transition-state theory on rev-vdW-DF2//r2SCAN+rVV10 gives MoO2Cl2 adsorbed on a full inhibitor layer of trimethoxy(propyl)silane (bound by Si(nPr)(OMe)3 + H* → SiC5H13O2* + CH4O; 2.5 per nm²) on amorphous HfO2 with 6.7×10¹⁴ OH/cm² (1.19 nm² supercell, gas pressure 10 Pa) (remark: not checked against measurements; one patch of a glass that a learned potential made; with estimated vibrations) a log10 of the equilibrium fractional coverage by the intact molecule, ignoring reactions (400 °C) of -10.8.

LAK on r2SCAN geometries predicts that an O atom (bonded to 2 In and 2 Ga; 2.34 Å from the defect) at an O vacancy holding one H (charge +1; as H on metal; the missing O was bonded to 1 In, 1 Ga and 2 Zn; nearest metals Ga at 1.7 Å, Zn at 2.1 Å, Zn at 2.3 Å, In at 2.8 Å and Ga at 3.5 Å) in amorphous In-Ga-Zn oxide (In:Ga:Zn = 1:3:2) (remark: such values missed their lab check; a learned potential made the glass) has a quadrupole coupling C_Q of ¹⁷O of 1.02 MHz.

ωB97X-D3(BJ) gives the product adduct in the gas-phase ligand-exchange reaction of WF6 with BH3 to give WHF5 and BH2F (multiplicity = 1) a W-F distance (bond that the reaction breaks) of 3.35 Å, a W-F Mayer bond order (bond that the reaction breaks) of 0.03, a B-H distance (bond that the reaction breaks) of 1.33 Å, a B-H Mayer bond order (bond that the reaction breaks) of 0.47, a W-H distance (bond that the reaction forms) of 1.86 Å and a W-H Mayer bond order (bond that the reaction forms) of 0.46.

rev-vdW-DF2 gives MoO(NH2)Cl4* rearrangement to MoO(HCl)(NH)Cl3* over Mo/N-terminated β-Mo2N(001) (remark: this method puts whole depositions too far uphill) a reaction energy (each species adsorbed separately) of 1.09 eV.

RPBE gives an adsorbed Au monomer at a type-B step (triangular microfacet) on Cu(111) an energy at the step's foot relative to the terrace of -0.442 eV.

binary-encounter-Bethe (BEB) theory on Hartree-Fock orbitals with an ωB97M-V threshold predicts that gaseous ZrCl3(NSi2H6) (name: trichloro(disilylamido)zirconium) (remark: not checked against measurements; Hartree-Fock's electronic state may differ from DFT's) has a total electron-impact ionization cross section at 100 eV of 20.9 Å², a total electron-impact ionization cross section at 200 eV of 16.2 Å², a total electron-impact ionization cross section at 500 eV of 9.35 Å² and a total electron-impact ionization cross section at 1000 eV of 5.62 Å².

CCSD(T)//ωB97X-D3(BJ) gives dissociative ionization of gas-phase SiF2(SH) by electron impact to give SiF(SH)⁺ + F + 2e⁻ (remark: not checked against measurements) a thermochemical threshold energy at 0 K of 14.04 eV.

CCSD(T)//ωB97X-D3(BJ) predicts that gaseous Ru(MeCp) (name: (methylcyclopentadienyl)ruthenium) has a vertical ionization energy of 5.51 eV.

r2SCAN+rVV10 predicts that polar orthorhombic (Pca21) Hf0.5Zr0.5O2 with La on 12.5% of the cation sites and compensating vacancies on 3.12% of the O sites (zero stress, one Hf14Zr14La4O62 special quasirandom structure (SQS)) (remark: not checked against measurements) has a mean optical permittivity of 4.80.

RPBE + dilute-defect thermodynamics predicts that Si vacancy in HfSi [Pnma] (remark: the same calculation in r2SCAN missed its lab check on diffusion in compounds) has an effective (Arrhenius) formation energy at 300 °C (stoichiometric crystal) of 2.00 eV, an effective (Arrhenius) formation energy at 300 °C (0.2 at.% excess Hf) of 0.00 eV and an effective (Arrhenius) formation energy at 300 °C (0.2 at.% excess Si) of 3.45 eV.

HSE06 (relaxed in HSE06) predicts that N on O's site in amorphous Ga2O3 (at an O site originally bonded to Ga at 1.86 Å, Ga at 1.86 Å, Ga at 1.91 Å, Fermi level at the conduction band minimum, against ½N2 and ½O2) (remark: a learned potential made the glass; not checked against measurements, and a related check on crystals missed; one site in one model) has a formation energy (charge 0) of 4.97 eV and a formation energy (charge -1) of 3.12 eV.

DFT-r2SCAN gives an O atom (bonded to 1 In, 1 Ga and 2 Zn; 2.94 Å from the defect) at an O vacancy holding one H (charge -1; as H on metal; the missing O was bonded to 1 Ga and 2 Zn; nearest metals Zn at 1.6 Å, Ga at 1.7 Å, Zn at 2.1 Å, Zn at 2.8 Å and Zn at 3.7 Å) in low-density a-InGaZnO4 model with ρ = 5.24 g·cm⁻³ (remark: not checked against measurements; a learned potential made the glass; it may ionize in a larger cell; metals trap two of the electrons, and in HSE06 such forms are almost never as stable as charge +1; without the cell's charged background, about 0.2 eV higher per unit of positive charge; with the core hole its sign may differ) an initial-state O 1s binding-energy shift (relative to its element's mean in the defect-free film) of 0.16 eV and an initial-state O 1s binding-energy shift (relative to the same atom without the defect) of -0.26 eV.